Calculated properties

r2SCAN with half a core hole gives an O atom (neighbours Ga at 1.87 Å (which has 4 O), Ga at 1.94 Å (6 O), Zn at 1.95 Å (4 O), Zn at 2.39 Å (5 O)) in amorphous oxide with a metal composition of In:Ga:Zn = 1:4:1 (defect-free, melt-quenched sample 8, broadened by 1 eV, energy scale aligned to the experimental peak of ZnO) (remark: such values missed their lab check; a learned potential made the glass) an O K-edge XANES onset energy at σ = 0.25 Mb of 532.69 eV, a centroid energy of the O K-edge absorption spectrum between 528 and 548 eV of 539.22 eV, a position of the 1st of 3 absorption peaks at the O K edge of 535.0 eV, an absorption peak position E_peak at the O K edge (peak 2 of 3) of 537.7 eV and an O K-edge absorption peak energy (3rd of 3 peaks) of 539.4 eV. LAK with a full core hole on r2SCAN geometries gives an O atom (neighbours Ga at 1.83 Å (which has 4 O), In at 2.10 Å (5 O), In at 2.19 Å (6 O)) in amorphous oxide with a metal composition of In:Ga:Zn = 10:1:1 (defect-free, melt-quenched sample 7, broadened by 1 eV, energy scale aligned to the experimental peak of ZnO) (remark: such values missed their lab check; a learned potential made the glass) an O K-edge XANES onset energy at σ = 0.25 Mb of 531.76 eV, a centroid energy of the O K-edge absorption spectrum between 528 and 548 eV of 537.94 eV, a position of the 1st of 2 absorption peaks at the O K edge of 534.7 eV and an absorption peak position E_peak at the O K edge (peak 2 of 2) of 537.6 eV. r2SCAN with a full core hole predicts that an O atom (neighbours Zn at 1.94 Å (which has 4 O), Zn at 1.95 Å (4 O), Zn at 1.97 Å (3 O), Zn at 2.01 Å (3 O); 2.65 Å from the defect) at an O vacancy (charge 0; the missing O was bonded to 4 Zn; nearest metals Zn at 1.5 Å, Zn at 1.8 Å, Zn at 2.0 Å, Zn at 2.4 Å and Zn at 3.2 Å) in non-crystalline In-Zn oxide of metal composition In:Zn = 1:5 (broadening of 1 eV, energy axis shifted so the ZnO peak matches experiment) (remark: such values missed their lab check; a learned potential made the glass) has an O K-edge XANES onset energy at σ = 0.25 Mb of 532.08 eV, a centroid energy of the O K-edge absorption spectrum between 528 and 548 eV of 538.44 eV and an O K-edge absorption peak energy (single peak) of 534.8 eV. r2SCAN with a full core hole gives an O atom (neighbours Ga at 1.86 Å (which has 4 O), Ga at 2.01 Å (5 O), Zn at 2.07 Å (4 O), Zn at 2.37 Å (4 O)) in amorphous Ga-Zn oxide (Ga:Zn = 1:2) (defect-free, quenched sample 3, 1 eV broadening, energy scale calibrated to ZnO's measured peak) (remark: such values missed their lab check; a learned potential made the glass) an O K-edge XANES onset energy at σ = 0.25 Mb of 532.11 eV, a centroid energy of the O K-edge absorption spectrum between 528 and 548 eV of 538.55 eV, a position of the 1st of 2 absorption peaks at the O K edge of 536.8 eV and an absorption peak position E_peak at the O K edge (peak 2 of 2) of 541.2 eV. r2SCAN with half a core hole predicts that an O atom (neighbours Ga at 1.79 Å (which has 4 O), Zn at 2.05 Å (4 O), In at 2.15 Å (5 O), Zn at 2.39 Å (4 O)) in amorphous oxide with a metal composition of In:Ga:Zn = 1:1:2 (defect-free, melt-quenched sample 7, broadened by 1 eV, energy scale aligned to the experimental peak of ZnO) (remark: such values missed their lab check; a learned potential made the glass) has an O K-edge XANES onset energy at σ = 0.25 Mb of 531.32 eV, a centroid energy of the O K-edge absorption spectrum between 528 and 548 eV of 538.91 eV, a position of the 1st of 3 absorption peaks at the O K edge of 532.7 eV, an absorption peak position E_peak at the O K edge (peak 2 of 3) of 535.6 eV and an O K-edge absorption peak energy (3rd of 3 peaks) of 538.4 eV. r2SCAN with a full core hole gives an O atom (neighbours Ga at 1.91 Å (which has 4 O), Ga at 1.97 Å (5 O), In at 2.11 Å (5 O)) in amorphous In-Ga oxide (In:Ga = 1:1) (defect-free, quenched sample 7, 1 eV broadening, energy scale calibrated to ZnO's measured peak) (remark: such values missed their lab check; a learned potential made the glass) an O K-edge XANES onset energy at σ = 0.25 Mb of 531.91 eV, a centroid energy of the O K-edge absorption spectrum between 528 and 548 eV of 538.70 eV, a position of the 1st of 4 absorption peaks at the O K edge of 533.4 eV, an absorption peak position E_peak at the O K edge (peak 2 of 4) of 538.8 eV, an O K-edge absorption peak energy (3rd of 4 peaks) of 540.8 eV and a location of the 4th of 4 maxima in the O K-edge absorption cross-section of 544.5 eV. r2SCAN with a full core hole predicts that an O atom (of a hydroxyl; neighbours Ga at 1.85 Å (which has 4 O), In at 2.12 Å (6 O); H at 1.019 Å; 1.02 Å from the defect) at interstitial H (charge +1; as a hydroxyl; nearest metals Ga at 2.4 Å, Ga at 2.5 Å, In at 2.5 Å, Ga at 2.7 Å and Ga at 3.3 Å) in non-crystalline In-Ga oxide of metal composition In:Ga = 1:5 (broadening of 1 eV, energy axis shifted so the ZnO peak matches experiment) (remark: such values missed their lab check; a learned potential made the glass) has an O K-edge XANES onset energy at σ = 0.25 Mb of 533.31 eV, a centroid energy of the O K-edge absorption spectrum between 528 and 548 eV of 539.75 eV, a position of the 1st of 3 absorption peaks at the O K edge of 534.8 eV, an absorption peak position E_peak at the O K edge (peak 2 of 3) of 539.7 eV and an O K-edge absorption peak energy (3rd of 3 peaks) of 544.9 eV. r2SCAN with half a core hole predicts that an O atom (neighbours Zn at 1.99 Å (which has 4 O), Zn at 2.09 Å (4 O), In at 2.10 Å (5 O), In at 2.25 Å (6 O); 1.68 Å from the defect) at an O vacancy (charge +2; the missing O was bonded to 2 In and 2 Zn; nearest metals Zn at 1.9 Å, In at 1.9 Å, Zn at 2.0 Å, In at 2.5 Å and Zn at 3.0 Å) in non-crystalline In-Zn oxide of metal composition In:Zn = 1:2 (broadening of 1 eV, energy axis shifted so the ZnO peak matches experiment) (remark: such values missed their lab check; a learned potential made the glass) has an O K-edge XANES onset energy at σ = 0.25 Mb of 531.24 eV, a centroid energy of the O K-edge absorption spectrum between 528 and 548 eV of 538.55 eV, a position of the 1st of 4 absorption peaks at the O K edge of 533.2 eV, an absorption peak position E_peak at the O K edge (peak 2 of 4) of 536.7 eV, an O K-edge absorption peak energy (3rd of 4 peaks) of 542.5 eV and a location of the 4th of 4 maxima in the O K-edge absorption cross-section of 546.2 eV. r2SCAN with a full core hole gives an O atom (neighbours Zn at 1.95 Å (which has 4 O), Zn at 1.97 Å (4 O), Zn at 1.97 Å (4 O), Zn at 2.00 Å (4 O)) in amorphous Ga-Zn oxide (Ga:Zn = 1:5) (defect-free, quenched sample 2, 1 eV broadening, energy scale calibrated to ZnO's measured peak) (remark: such values missed their lab check; a learned potential made the glass) an O K-edge XANES onset energy at σ = 0.25 Mb of 532.43 eV, a centroid energy of the O K-edge absorption spectrum between 528 and 548 eV of 538.43 eV, a position of the 1st of 2 absorption peaks at the O K edge of 535.2 eV and an absorption peak position E_peak at the O K edge (peak 2 of 2) of 540.5 eV. LAK with a full core hole on r2SCAN geometries predicts that an O atom (neighbours Ga at 1.87 Å (which has 4 O), Ga at 1.94 Å (5 O), In at 2.29 Å (6 O)) in amorphous oxide with a metal composition of In:Ga:Zn = 2:3:1 (defect-free, melt-quenched sample 5, broadened by 1 eV, energy scale aligned to the experimental peak of ZnO) (remark: such values missed their lab check; a learned potential made the glass) has an O K-edge XANES onset energy at σ = 0.25 Mb of 531.94 eV, a centroid energy of the O K-edge absorption spectrum between 528 and 548 eV of 538.35 eV, a position of the 1st of 4 absorption peaks at the O K edge of 533.8 eV, an absorption peak position E_peak at the O K edge (peak 2 of 4) of 536.9 eV, an O K-edge absorption peak energy (3rd of 4 peaks) of 539.4 eV and a location of the 4th of 4 maxima in the O K-edge absorption cross-section of 544.4 eV. r2SCAN with half a core hole gives the mean spectrum of 8 random O atoms in amorphous Ga-Zn oxide (Ga:Zn = 5:1) (defect-free, quenched sample 7, 1 eV broadening, energy scale calibrated to ZnO's measured peak) (remark: such values missed their lab check; a learned potential made the glass) an O K-edge XANES onset energy at σ = 0.25 Mb of 532.71 eV, a centroid energy of the O K-edge absorption spectrum between 528 and 548 eV of 539.52 eV and an O K-edge absorption peak energy (single peak) of 538.4 eV. r2SCAN with half a core hole gives an O atom (neighbours In at 2.18 Å (which has 6 O), In at 2.23 Å (5 O), In at 2.28 Å (6 O), In at 2.29 Å (6 O)) in non-crystalline In-Zn oxide of metal composition In:Zn = 5:1 (defect-free, melt-quenched sample 5, broadened by 1 eV, energy scale aligned to the experimental peak of ZnO) (remark: such values missed their lab check; a learned potential made the glass) an O K-edge XANES onset energy at σ = 0.25 Mb of 531.19 eV, a centroid energy of the O K-edge absorption spectrum between 528 and 548 eV of 538.03 eV, a position of the 1st of 3 absorption peaks at the O K edge of 533.8 eV, an absorption peak position E_peak at the O K edge (peak 2 of 3) of 537.5 eV and an O K-edge absorption peak energy (3rd of 3 peaks) of 544.3 eV. LAK with a full core hole on r2SCAN geometries predicts that an O atom (neighbours Zn at 1.95 Å (which has 5 O), In at 2.02 Å (5 O), In at 2.34 Å (6 O); 1.89 Å from the defect) at an O vacancy (charge +2; the missing O was bonded to 3 In and 1 Ga; nearest metals In at 2.1 Å, In at 2.5 Å, In at 2.5 Å, Ga at 2.8 Å and Ga at 3.7 Å) in amorphous oxide with a metal composition of In:Ga:Zn = 3:2:1 (broadening of 1 eV, energy axis shifted so the ZnO peak matches experiment) (remark: such values missed their lab check; a learned potential made the glass) has an O K-edge XANES onset energy at σ = 0.25 Mb of 530.42 eV, a centroid energy of the O K-edge absorption spectrum between 528 and 548 eV of 538.19 eV, a position of the 1st of 3 absorption peaks at the O K edge of 533.3 eV, an absorption peak position E_peak at the O K edge (peak 2 of 3) of 539.2 eV and an O K-edge absorption peak energy (3rd of 3 peaks) of 542.9 eV. r2SCAN with half a core hole predicts that an O atom (neighbours Ga at 1.81 Å (which has 4 O), Zn at 1.90 Å (4 O), Zn at 1.97 Å (4 O); 2.46 Å from the defect) at an O vacancy (charge 0; the missing O was bonded to 2 Ga and 2 Zn; nearest metals Ga at 1.5 Å, Zn at 1.6 Å, Zn at 2.3 Å, Ga at 2.7 Å and Ga at 3.5 Å) in amorphous oxide with a metal composition of In:Ga:Zn = 1:3:6 (broadening of 1 eV, energy axis shifted so the ZnO peak matches experiment) (remark: such values missed their lab check; a learned potential made the glass) has an O K-edge XANES onset energy at σ = 0.25 Mb of 531.75 eV, a centroid energy of the O K-edge absorption spectrum between 528 and 548 eV of 538.85 eV, a position of the 1st of 3 absorption peaks at the O K edge of 532.8 eV, an absorption peak position E_peak at the O K edge (peak 2 of 3) of 536.8 eV and an O K-edge absorption peak energy (3rd of 3 peaks) of 542.8 eV. r2SCAN with a full core hole predicts that an O atom (neighbours Ga at 1.83 Å (which has 4 O), Ga at 1.84 Å (4 O), In at 2.33 Å (4 O); 3.62 Å from the defect) at an O vacancy (charge 0; the missing O was bonded to 1 In, 1 Ga and 1 Zn; nearest metals Zn at 1.5 Å, In at 1.6 Å, Ga at 2.6 Å, Ga at 3.3 Å and In at 3.7 Å) in amorphous InGaZnO4 (cooled at 3 K/ps) (1 eV broadening, energy scale calibrated to ZnO's measured peak) (remark: such values missed their lab check; a learned potential made the glass) has an O K-edge XANES onset energy at σ = 0.25 Mb of 532.21 eV, a centroid energy of the O K-edge absorption spectrum between 528 and 548 eV of 538.75 eV, a position of the 1st of 3 absorption peaks at the O K edge of 534.8 eV, an absorption peak position E_peak at the O K edge (peak 2 of 3) of 537.8 eV and an O K-edge absorption peak energy (3rd of 3 peaks) of 543.3 eV. r2SCAN with a full core hole predicts that an O atom (neighbours Ga at 1.85 Å (which has 4 O), Ga at 1.86 Å (4 O), In at 2.11 Å (5 O)) in non-crystalline In-Ga oxide of metal composition In:Ga = 1:2 (defect-free, melt-quenched sample 8, broadened by 1 eV, energy scale aligned to the experimental peak of ZnO) (remark: such values missed their lab check; a learned potential made the glass) has an O K-edge XANES onset energy at σ = 0.25 Mb of 532.82 eV, a centroid energy of the O K-edge absorption spectrum between 528 and 548 eV of 538.70 eV, a position of the 1st of 4 absorption peaks at the O K edge of 534.7 eV, an absorption peak position E_peak at the O K edge (peak 2 of 4) of 537.1 eV, an O K-edge absorption peak energy (3rd of 4 peaks) of 542.5 eV and a location of the 4th of 4 maxima in the O K-edge absorption cross-section of 547.0 eV.